{"formula": "WSSe", "sg": "R3m", "xc": "PBE+D3(BJ)", "mass per unit volume [g/cc]": 8.807, "average nearest-neighbor distance [angstrom]": 2.452, "unit-cell parameter a [angstrom]": 3.218, "unit-cell edge length c [angstrom]": 18.60, "average W-site bond length (6 nearest neighbors) [angstrom]": 2.471}
{"formula": "FeMnB₈", "sg": "C2/m", "xc": "PBE", "mass per unit volume [g/cc]": 4.458, "average nearest-neighbor distance [angstrom]": 1.770, "unit-cell parameter a [angstrom]": 7.026, "b [angstrom]": 3.012, "unit-cell edge length c [angstrom]": 7.026, "angle β between the conventional lattice vectors a and c [degrees]": 98.69}
{"formula": "Ti3P-type Nb₃Si", "experiment": "density 7.52 g/cm³ (Ti3P type, from lattice parameters), a = 10.21, c = 5.19 Å (Ti3P type)", "xc": "r²SCAN", "mass per unit volume [g/cc]": 7.485, "average nearest-neighbor distance [angstrom]": 2.589, "unit-cell parameter a [angstrom]": 10.23, "unit-cell edge length c [angstrom]": 5.206, "average first-shell bond length around the Nb site [angstrom]": 2.981}
{"formula": "ZrHfPb₂O₆", "sg": "P4/mmm", "xc": "PBEsol", "mass per unit volume [g/cc]": 9.202, "average nearest-neighbor distance [angstrom]": 2.232, "unit-cell parameter a [angstrom]": 4.129, "unit-cell edge length c [angstrom]": 8.259, "average Pb-site bond length (12 nearest neighbors) [angstrom]": 2.920}
{"formula": "B2 PdAl", "experiment": "density 7.812 g/cm³ (cubic, phase stable above 1128 K, X-ray), a = 3.043 Å (CsCl type, high-temperature modification, X-ray diffraction)", "xc": "PBEsol", "mass per unit volume [g/cc]": 7.834, "average nearest-neighbor distance [angstrom]": 2.638, "unit-cell parameter a [angstrom]": 3.047, "average Al-site bond length (8 nearest neighbors) [angstrom]": 2.638}
{"formula": "ordered In₀.₅Al₀.₅Bi", "sg": "P3m1", "xc": "PBE", "mass per unit volume [g/cc]": 6.354, "average nearest-neighbor distance [angstrom]": 2.835, "unit-cell parameter a [angstrom]": 4.681, "unit-cell edge length c [angstrom]": 7.709, "average Bi-site bond length (4 nearest neighbors) [angstrom]": 2.876}
{"formula": "Ge₂HfN₄", "sg": "Cc", "xc": "PBEsol", "mass per unit volume [g/cc]": 7.705, "average nearest-neighbor distance [angstrom]": 1.858, "unit-cell parameter a [angstrom]": 6.431, "b [angstrom]": 9.906, "unit-cell edge length c [angstrom]": 5.849, "angle β between the conventional lattice vectors a and c [degrees]": 118.5}
{"formula": "Ga₂Ag₂SeS₃", "sg": "Cm", "case": "P1-ordered, unlike-pair fraction 67%", "xc": "PBEsol", "mass per unit volume [g/cc]": 5.088, "average nearest-neighbor distance [angstrom]": 2.360}
{"formula": "ordered Zr₀.₅Ti₀.₅Se₂", "sg": "P2₁/m", "xc": "PBEsol", "mass per unit volume [g/cc]": 5.957, "average nearest-neighbor distance [angstrom]": 2.602, "unit-cell parameter a [angstrom]": 6.771, "b [angstrom]": 3.784, "unit-cell edge length c [angstrom]": 10.43, "angle β between the conventional lattice vectors a and c [degrees]": 108.3}
{"formula": "NbTiCa₂O₆", "sg": "P4/mmm", "xc": "PBEsol", "mass per unit volume [g/cc]": 4.383, "average nearest-neighbor distance [angstrom]": 2.113, "unit-cell parameter a [angstrom]": 5.529, "unit-cell edge length c [angstrom]": 3.928, "average Ca-site bond length (12 nearest neighbors) [angstrom]": 2.769}
{"formula": "TiSiC₂", "sg": "P3m1", "case": "P3m1-ordered, unlike-pair fraction 12%", "xc": "PBE", "mass per unit volume [g/cc]": 3.516, "average nearest-neighbor distance [angstrom]": 1.950, "unit-cell parameter a [angstrom]": 3.201, "unit-cell edge length c [angstrom]": 21.28}
{"formula": "Au2SnCO", "sg": "Amm2", "xc": "PBEsol", "mass per unit volume [g/cc]": 11.35, "average nearest-neighbor distance [angstrom]": 2.050, "unit-cell parameter a [angstrom]": 10.65, "b [angstrom]": 2.626, "unit-cell edge length c [angstrom]": 11.32, "average Sn-site bond length (9 nearest neighbors) [angstrom]": 2.978}